First-principles data

compound	symmetry	case	method	remark	result
Cd5S3Te2	C2	-	DFT (r2SCAN)	-	mean distance from Cd to its 4 nearest neighbours 2.666 Å
Ca-Rh-Zn compound CaRhZn2	R3m	lattice parameters set to CaAgZn2 values	DFT (PBEsol)	-	theoretical band gap 0.00 eV
BaAl2SnO6 (barium aluminum tin oxide)	P-3m1	-	rVV10	-	hole mass (harmonic mean over directions) 3.128 m_e
Mg2AuCu3	R-3m	-	mBEEF	-	density of states within about 0.2 eV of the Fermi level 0.411 states/eV per atom
Ir6SiGe	I-42m	+0.75% uniaxial strain along [001]	hybrid DFT (HSE06)	-	lowest optical phonon at the zone centre (negative if imaginary) 68.50 cm⁻¹
Fr3ScF6	I4/m	on the lattice of Fr3LuF6	DFT (PBEsol)	-	mean electronic relative permittivity 2.443; long-wavelength refractive index (mean over directions) 1.563; birefringence (extraordinary less ordinary index) 0.011
CaZrO3 (calcium zirconium oxide)	R3c	-	DFT-LDA	without LO-TO splitting	highest zone-center phonon 775 cm-1
GeSi4C5	Imm2	-	DFT (PBEsol)	-	theoretical band gap 1.24 eV
Cd7S3SeTe3	R3m	-	PET-OMat-S (machine-learned potential)	-	formation energy -0.53 eV/atom
Ru2NiAl3	P-3m1	at 7.5 GPa	PET-OMat-S (machine-learned potential)	-	volume 12.5 Å³/atom
ZnCdSi2P3As	P1	-	DFT (r2SCAN)	-	mean distance from Cd to its 4 nearest neighbours 2.549 Å
Mg2Hg2SSe3	P3m1	lattice parameters set to Cd2Hg2SSe3 values	MACE-MPA-0 (machine-learned potential)	-	lowest optical phonon at the zone centre (negative if imaginary) 25.51 cm⁻¹